LAK on r2SCAN geometries gives an O atom (bonded to 3 Ga; 3.74 Å from the defect) at interstitial H (charge -1; as a hydroxyl; nearest metals Zn at 2.3 Å, Ga at 2.4 Å, Zn at 2.9 Å, Ga at 2.9 Å and Ga at 3.1 Å) in amorphous Ga-Zn-O with Ga:Zn = 2:1 (remark: such values missed their lab check; a learned potential made the glass; metals trap two of the electrons; includes a lasting rearrangement of the glass) a nuclear quadrupole coupling constant C_Q of ¹⁷O of 4.99 MHz.
LAK on r2SCAN geometries gives an O atom (bonded to 3 Ga; 3.58 Å from the defect) at interstitial H (charge +1; as a hydroxyl; nearest metals Ga at 2.4 Å, Ga at 2.5 Å, Ga at 2.9 Å, In at 3.0 Å and Ga at 3.1 Å) in amorphous In-Ga-O with In:Ga = 1:5 (remark: such values missed their lab check; a learned potential made the glass; includes a lasting rearrangement of the glass) a nuclear quadrupole coupling constant C_Q of ¹⁷O of 4.14 MHz.
HSE06 on r2SCAN geometries predicts that an O atom (bonded to 2 In and 1 Ga; 2.98 Å from the defect) at interstitial H (charge -1; as H on metal; nearest metals In at 1.8 Å, In at 2.2 Å, In at 2.5 Å, Ga at 3.0 Å and Ga at 3.2 Å) in amorphous In-Ga-O with In:Ga = 1:1 (remark: such values missed their lab check; a learned potential made the glass; usually not the lowest form at this charge) has a nuclear quadrupole coupling constant C_Q of ¹⁷O of 6.11 MHz.
r2SCAN predicts that an O atom (bonded to 2 In and 1 Ga; 3.57 Å from the defect) at an O vacancy holding one H (charge -1; as H on metal; the missing O was bonded to 3 In; nearest metals In at 1.8 Å, In at 2.3 Å, In at 2.5 Å, Zn at 2.9 Å and Ga at 3.0 Å) in amorphous 2:3:1 indium-gallium-zinc oxide (remark: such values missed their lab check; a learned potential made the glass; metals trap two of the electrons, and in HSE06 such forms are almost never as stable as charge +1) has a nuclear quadrupole coupling constant C_Q of ¹⁷O of 4.44 MHz and a η (EFG) of 0.50.
r2SCAN predicts that an O atom (bonded to 4 In at 2.05 to 2.32 Å) in amorphous In-Zn oxide (In:Zn = 5:1) (defect-free, quenched sample 4) (remark: such values missed their lab check; a learned potential made the glass) has a nuclear quadrupole coupling constant C_Q of ¹⁷O of -2.84 MHz and a η (EFG) of 0.69.
LAK on r2SCAN geometries predicts that an O atom (bonded to 2 Ga and 2 Zn; 3.36 Å from the defect) at an O vacancy holding one H (charge +1; as H on metal; the missing O was bonded to 1 Ga and 2 Zn; nearest metals Zn at 1.7 Å, Zn at 2.0 Å, Ga at 2.9 Å, Ga at 3.0 Å and Ga at 3.4 Å) in amorphous Ga-Zn-O with Ga:Zn = 1:1 (remark: such values missed their lab check; a learned potential made the glass) has a nuclear quadrupole coupling constant C_Q of ¹⁷O of 2.56 MHz.
HSE06 on r2SCAN geometries predicts that an O atom (bonded to 1 In and 3 Zn; 2.77 Å from the defect) at interstitial H (charge -1; as H on metal; nearest metals Zn at 1.7 Å, Zn at 1.8 Å, Zn at 2.8 Å, Zn at 3.1 Å and In at 3.5 Å) in amorphous In-Zn-O with In:Zn = 1:1 (remark: such values missed their lab check; a learned potential made the glass; usually not the lowest form at this charge) has a nuclear quadrupole coupling constant C_Q of ¹⁷O of -1.97 MHz.
r2SCAN gives an O atom (bonded to 1 In and 2 Ga; 3.15 Å from the defect) at an O vacancy (charge +2; the missing O was bonded to 2 In and 1 Ga; nearest metals Ga at 1.9 Å, In at 2.5 Å, In at 2.8 Å, In at 3.2 Å and In at 3.6 Å) in amorphous In-Ga-O with In:Ga = 2:1 (remark: such values missed their lab check; a learned potential made the glass; includes a lasting rearrangement of the glass) a nuclear quadrupole coupling constant C_Q of ¹⁷O of 5.81 MHz and a η (EFG) of 0.33.
r2SCAN predicts that an O atom (bonded to 1 In and 3 Zn; to 2 In and 2 Zn without the defect; 3.47 Å from the defect) at an O vacancy (charge 0; the missing O was bonded to 3 In; nearest metals In at 1.7 Å, In at 2.3 Å, In at 2.5 Å, In at 3.0 Å and In at 3.2 Å) in amorphous In-Zn oxide (In:Zn = 2:1) (remark: such values missed their lab check; a learned potential made the glass; the structure isn't a minimum in HSE06) has a nuclear quadrupole coupling constant C_Q of ¹⁷O of 4.33 MHz and a η (EFG) of 0.57.
r2SCAN predicts that an O atom (bonded to 1 In and 3 Zn; 2.81 Å from the defect) at an O vacancy (charge 0; the missing O was bonded to 2 In and 2 Zn; nearest metals In at 1.5 Å, Zn at 2.0 Å, In at 2.5 Å, Zn at 2.5 Å and Zn at 3.3 Å) in amorphous In-Zn-O with In:Zn = 1:5 (remark: such values missed their lab check; a learned potential made the glass; includes a lasting rearrangement of the glass) has a nuclear quadrupole coupling constant C_Q of ¹⁷O of 3.83 MHz and a η (EFG) of 0.29.
LAK on r2SCAN geometries predicts that an O atom (neighbours Ga at 1.88 Å (which has 3 O), Ga at 1.88 Å (4 O), Ga at 1.92 Å (4 O); 2.52 Å from the defect) at an O vacancy holding one H (charge -1; as H on metal; the missing O was bonded to 3 Ga; nearest metals Ga at 1.6 Å, Ga at 2.1 Å, Ga at 2.9 Å, In at 3.1 Å and In at 3.4 Å) in amorphous In-Ga-O with In:Ga = 1:2 (remark: such values missed their lab check; a learned potential made the glass; metals trap two of the electrons, and in HSE06 such forms are almost never as stable as charge +1; includes a lasting rearrangement of the glass) has a nuclear quadrupole coupling constant C_Q of ¹⁷O of 5.56 MHz and a η (EFG) of 0.09.
LAK on r2SCAN geometries gives an O atom (bonded to 3 In and 1 Ga; to 2 In and 1 Ga without the defect; 3.45 Å from the defect) at interstitial H (charge -1; as a hydroxyl; nearest metals Zn at 2.2 Å, Zn at 2.4 Å, Zn at 2.5 Å, In at 3.0 Å and In at 3.1 Å) in amorphous 3:2:1 indium-gallium-zinc oxide (remark: such values missed their lab check; a learned potential made the glass; the structure isn't a minimum in HSE06; it may ionize in a larger cell; metals trap two of the electrons, and in HSE06 such forms are almost never as stable as charge +1) a nuclear quadrupole coupling constant C_Q of ¹⁷O of -2.30 MHz.
HSE06 on r2SCAN geometries predicts that an O atom (bonded to 1 Ga and 3 Zn; 3.03 Å from the defect) at an O vacancy with one H 4.0 Å away (charge -1; as H on metal; the missing O was bonded to 1 Ga and 2 Zn; the metals nearest to the vacant site are Zn at 1.4 Å, Zn at 1.7 Å, Ga at 2.1 Å, Ga at 3.1 Å and Zn at 3.2 Å) in amorphous Ga-Zn-O with Ga:Zn = 1:2 (remark: such values missed their lab check; a learned potential made the glass; metals trap two of the electrons, and in HSE06 such forms are almost never as stable as charge +1; the sign means little, as η is near 1) has a nuclear quadrupole coupling constant C_Q of ¹⁷O of 2.12 MHz.
LAK on r2SCAN geometries gives an O atom (bonded to 1 In, 1 Ga and 2 Zn; 3.58 Å from the defect) at interstitial H (charge -1; as H on metal; nearest metals In at 1.8 Å, Zn at 2.5 Å, Ga at 2.9 Å, In at 3.1 Å and Ga at 3.1 Å) in amorphous InGaZnO4 cooled from the melt at 3 K/ps (remark: such values missed their lab check; a learned potential made the glass; usually not the lowest form at this charge; includes a lasting rearrangement of the glass) a nuclear quadrupole coupling constant C_Q of ¹⁷O of -2.48 MHz.
LAK on r2SCAN geometries predicts that an O atom (bonded to 1 In and 3 Zn; 3.65 Å from the defect) at an O vacancy (charge +2; the missing O was bonded to 2 In and 2 Zn; nearest metals Zn at 2.3 Å, Zn at 2.3 Å, In at 2.7 Å, In at 3.0 Å and Zn at 3.0 Å) in amorphous In-Zn-O with In:Zn = 1:2 (remark: such values missed their lab check; a learned potential made the glass) has a nuclear quadrupole coupling constant C_Q of ¹⁷O of -2.50 MHz.
LAK on r2SCAN geometries predicts that an O atom (bonded to 3 Ga; to 4 Ga without the defect; 2.90 Å from the defect) at an O vacancy (charge +2; the missing O was bonded to 4 Ga; nearest metals Ga at 2.0 Å, Ga at 2.1 Å, Ga at 2.5 Å, Ga at 2.7 Å and Ga at 3.1 Å) in amorphous Ga2O3 (a-Ga2O3) (remark: such values missed their lab check; a learned potential made the glass) has a nuclear quadrupole coupling constant C_Q of ¹⁷O of 5.10 MHz.
HSE06 on r2SCAN geometries gives an O atom (bonded to 2 In, 1 Ga and 1 Zn; 3.39 Å from the defect) at an O vacancy holding one H (charge -1; as H on metal; the missing O was bonded to 3 In and 1 Ga; nearest metals Ga at 1.8 Å, In at 2.2 Å, In at 2.4 Å, In at 2.5 Å and Ga at 3.4 Å) in amorphous 2:1:2 indium-gallium-zinc oxide (remark: such values missed their lab check; a learned potential made the glass; it may ionize in a larger cell; metals trap two of the electrons, and in HSE06 such forms are almost never as stable as charge +1; the sign means little, as η is near 1) a nuclear quadrupole coupling constant C_Q of ¹⁷O of -1.33 MHz.
r2SCAN gives an O atom (bonded to 3 In and 1 Zn; 3.26 Å from the defect) at an O vacancy (charge 0; the missing O was bonded to 3 In and 1 Zn; nearest metals Zn at 1.6 Å, In at 2.1 Å, In at 2.3 Å, In at 2.8 Å and In at 2.9 Å) in amorphous 5:1:6 indium-gallium-zinc oxide (remark: such values missed their lab check; a learned potential made the glass) a nuclear quadrupole coupling constant C_Q of ¹⁷O of -1.80 MHz and a η (EFG) of 0.47.
HSE06 on r2SCAN geometries predicts that an O atom (bonded to 3 Ga at 1.84 to 2.03 Å) (the higher in coupling of 2 such) in amorphous Ga-Zn oxide (Ga:Zn = 5:1) (defect-free, quenched sample 4) (remark: such values missed their lab check; a learned potential made the glass) has a nuclear quadrupole coupling constant C_Q of ¹⁷O of 5.70 MHz.
LAK on r2SCAN geometries predicts that an O atom (bonded to 3 In and 1 Zn; to 4 In without the defect; 3.85 Å from the defect) at an O vacancy holding two H (charge +2; as one H on metal and a hydroxyl; the missing O was bonded to 3 In and 1 Ga; nearest metals Ga at 1.8 Å, In at 2.2 Å, In at 2.5 Å, In at 2.8 Å and In at 3.6 Å) in amorphous 10:1:1 indium-gallium-zinc oxide (remark: such values missed their lab check; a learned potential made the glass; includes a lasting rearrangement of the glass) has a nuclear quadrupole coupling constant C_Q of ¹⁷O of -2.08 MHz.
r2SCAN predicts that an O atom (bonded to 3 In; 2.82 Å from the defect) at interstitial H (charge -1; as H on metal; nearest metals In at 1.8 Å, In at 1.9 Å, In at 3.1 Å, In at 3.3 Å and Ga at 3.4 Å) in amorphous 3:1:1 indium-gallium-zinc oxide (remark: such values missed their lab check; a learned potential made the glass; usually not the lowest form at this charge) has a nuclear quadrupole coupling constant C_Q of ¹⁷O of 4.90 MHz and a η (EFG) of 0.25.
HSE06 on r2SCAN geometries gives an O atom (bonded to 1 Ga and 3 Zn at 1.94 to 2.24 Å) in amorphous 2:1:3 indium-gallium-zinc oxide (defect-free, quenched sample 5) (remark: such values missed their lab check; a learned potential made the glass) a nuclear quadrupole coupling constant C_Q of ¹⁷O of 2.76 MHz.
LAK on r2SCAN geometries gives an O atom (bonded to 1 In, 1 Ga and 1 Zn; 2.82 Å from the defect) at an O vacancy (charge +2; the missing O was bonded to 1 In and 2 Ga; nearest metals Ga at 2.6 Å, In at 2.6 Å, Ga at 2.8 Å, Ga at 3.0 Å and Ga at 3.2 Å) in amorphous 1:4:1 indium-gallium-zinc oxide (remark: such values missed their lab check; a learned potential made the glass) a nuclear quadrupole coupling constant C_Q of ¹⁷O of 5.98 MHz.
LAK on r2SCAN geometries gives an O atom (bonded to 3 In; 2.69 Å from the defect) at an O vacancy with one H 2.6 Å away (charge -1; as H on metal; the missing O was bonded to 4 In; the metals nearest to the vacant site are In at 1.8 Å, In at 2.1 Å, In at 2.3 Å, In at 3.0 Å and In at 3.9 Å) in amorphous In2O3 (a-In2O3) (remark: such values missed their lab check; a learned potential made the glass; it may ionize in a larger cell; metals trap two of the electrons, and in HSE06 such forms are almost never as stable as charge +1) a nuclear quadrupole coupling constant C_Q of ¹⁷O of 3.45 MHz.
HSE06 on r2SCAN geometries predicts that an O atom (bonded to 1 Ga and 2 Zn at 1.80 to 1.92 Å) in amorphous In-Ga-Zn oxide (In:Ga:Zn = 1:1:2) (defect-free, quenched sample 8) (remark: such values missed their lab check; a learned potential made the glass) has a nuclear quadrupole coupling constant C_Q of ¹⁷O of 5.01 MHz.